DFT results

[r²SCAN+rVV10] single Sr atom on freestanding pristine monolayer GaSe, where the atom settles on the sheet: Q_B(Sr) = 1.53 e, Hirshfeld spin population of Sr, N↑ − N↓ = 0.00 μ_B, total spin moment of the cell = 0.0 μ_B, minimum Sr–Se distance = 2.85 Å, minimum Sr–Ga distance = 3.36 Å
[r2SCAN] added Sr atom in a-La2O3, net charge +2, mean of the cells (remark: a learned potential made the glass; a saddle is unconfirmed): Q_Bader(Sr) at the saddle point of the migration path = 1.49 e, total magnetic moment at the transition state of migration = 0.0 μ_B, d_min(Sr–X), X = any atom, migration saddle point = 2.27 Å, host strain energy at the saddle point of the hop = 2.83 eV
[r2SCAN] tetragonal TiSrO3 in I4/mcm, Na_{Sr} defect, charge -1, atom: Sr with 12 O at 2.65 to 2.88 Å, 3.9 Å from the defect: Sr Bader charge q (ground state) = 1.63 e, Δq_Bader(Sr) relative to the pristine bulk = 0.00 e
[r2SCAN] hexagonal La2O3, (Sr_{La} + Hf_{La}) complex, charge 0, on the O site with 4 La at 2.37 to 2.45 Å, atom: Sr with 7 O at 2.43 to 3.02 Å, part of the defect: Sr Bader charge q (ground state) = 1.58 e